Calculations on a Ga atom (bonded to 5 O; to 4 O without the defect; 2.48 Å from the defect) at interstitial H (charge +1; as a hydroxyl; nearest metals Ga at 2.4 Å, Ga at 2.5 Å, Ga at 2.8 Å, Ga at 3.0 Å and Ga at 3.1 Å) in amorphous Ga2O3 with LAK on r²SCAN geometries (remark: such values missed their lab check; a learned potential made the glass; includes a lasting rearrangement of the glass) yield a quadrupole coupling C_Q of ⁷¹Ga of -27.4 MHz.

Calculations on a Ga atom (bonded to 5 O; to 4 O without the defect; 2.27 Å from the defect) at interstitial H (charge -1; as a hydroxyl; nearest metals Ga at 2.3 Å, Zn at 2.4 Å, Ga at 2.6 Å, Ga at 3.1 Å and Zn at 3.2 Å) in amorphous Ga-Zn mixed oxide with a molar Ga-to-Zn ratio of 5:1 with HSE06 on r²SCAN geometries (remark: such values missed their lab check; a learned potential made the glass; metals trap two of the electrons) yield a quadrupole coupling C_Q of ⁷¹Ga of 9.3 MHz.

Calculations on a Ga atom (neighbours O at 1.85, 1.86, 1.90 and 2.21 Å; H at 1.67 Å; nearest metal Ga at 2.94 Å; 1.67 Å from the defect) at an O vacancy holding two H (charge 0; as two H on metals; the missing O was bonded to 3 Ga; nearest metals Ga at 1.9 Å, Ga at 1.9 Å, Ga at 2.1 Å, Ga at 3.1 Å and Ga at 3.6 Å) in amorphous In-Ga mixed oxide with a molar In-to-Ga ratio of 1:5 with DFT-r2SCAN (remark: such values missed their lab check; a learned potential made the glass) yield a quadrupole coupling C_Q of ⁷¹Ga of 14.7 MHz and a field-gradient asymmetry η of 0.79.

With LAK on r²SCAN geometries, we obtain for a Ga atom (bonded to 5 O; 3.48 Å from the defect) at an O vacancy holding one H (charge -1; as H on metal; the missing O was bonded to 1 In and 3 Ga; nearest metals Ga at 1.7 Å, Ga at 1.9 Å, Ga at 2.2 Å, In at 2.5 Å and Ga at 3.4 Å) in amorphous In-Ga mixed oxide with a molar In-to-Ga ratio of 1:2 (remark: such values missed their lab check; a learned potential made the glass; it may ionize in a larger cell; metals trap two of the electrons, and in HSE06 such forms are almost never as stable as charge +1) a quadrupole coupling C_Q of ⁷¹Ga of 20.0 MHz.